At the DFT (PBEsol) level, neutral germanium on the gold site (4-fold site) in Ba₂Au₃Ga₄Ge (P4̄m2) (vs. pure elements, 30 atoms/cell) shows a defect formation energy of 0.15 eV. According to r2SCAN+D3(BJ), a neutral Ta vacancy in TaSnS2Se2 (P-3m1) (24-atom cell, from the pure elements) has a defect formation energy of 3.41 eV. According to r2SCAN+rVV10, neutral silver on the manganese site in MnPt₂Ag (P4/mmm) (vs. pure elements, 32 atoms/cell) (remark: doubtful: it includes the strain energy of another functional's geometry) has a defect formation energy of 1.78 eV. According to DFT (PBEsol), neutral aluminum on the ruthenium site in RuCo₂PtAl₄ (Cmmm) (vs. pure elements, 32 atoms/cell) has a defect formation energy of 1.92 eV. At the DFT (PBEsol) level, a neutral hydrogen interstitial defect in Be₁₂W (I4/mmm) (52-atom supercell, W-rich conditions) shows a defect formation energy of 0.83 eV. According to DFT (r2SCAN), neutral platinum on the copper site in Pt₃Cu (Cmmm) (32-atom supercell, Cu-rich conditions) has a defect formation energy of 0.92 eV. According to DFT (r2SCAN), a neutral carbon monovacancy (site 2 of 2) in Sc₃TaNb₂C₆ (C2/m) (vs. pure elements, 36 atoms/cell) has a defect formation energy of 0.90 eV. According to DFT (r2SCAN), a neutral lithium interstitial defect in NaAcTe₂ (R3̄m) (vs. pure elements, 28 atoms/cell) (remark: doubtful) has a defect formation energy of 0.03 eV. At the vdW-DF3-opt2 level, a neutral Sc-on-Zr antisite in Sc2ZrPd (P4/mmm) (32-atom cell, from the pure elements) (remark: doubtful: it includes the strain energy of another functional's geometry) shows a defect formation energy of 0.08 eV. At the MS1 level, neutral selenium on the tellurium site in HfTiSe₂Te₂ (P3̄m1) (vs. pure elements, 54 atoms/cell) (remark: doubtful: it includes the strain energy of another functional's geometry) shows a defect formation energy of -0.85 eV. According to PET-OMAD-S (machine-learned potential), a neutral In-on-Pt antisite (site 3 of 4) in Pt9ZnIn2 (P4/mmm) (24-atom cell, from the pure elements) has a defect formation energy of 0.06 eV. According to MS1, a neutral copper monovacancy in CaCuBN (P4/nmm) (vs. pure elements, 32 atoms/cell) (remark: doubtful: it includes the strain energy of another functional's geometry) has a defect formation energy of 0.90 eV. According to hybrid DFT (HSE06), a neutral N vacancy (site 2 of 7) in Sc4In2AlN7 (Imm2) (28-atom cell, from the pure elements) (remark: doubtful: it includes the strain energy of another functional's geometry) has a defect formation energy of 3.42 eV. According to MACE-MPA-0 (machine-learned potential), neutral copper on the selenium site (3-fold site) in SrLaCuSe₃ (P1̄) (vs. pure elements, 36 atoms/cell) has a defect formation energy of 3.44 eV. According to MS0, neutral interstitial potassium in K₃BiAs₆Se₁₂ (P3̄) (vs. pure elements, 44 atoms/cell) (remark: doubtful: it includes the strain energy of another functional's geometry) has a defect formation energy of -0.06 eV. According to PET-MAD-S 1.6 (machine-learned potential), a neutral Se vacancy (site 2 of 2) in Zn8S4Se3Te (Pmm2) (32-atom cell, from the pure elements) has a defect formation energy of 3.78 eV.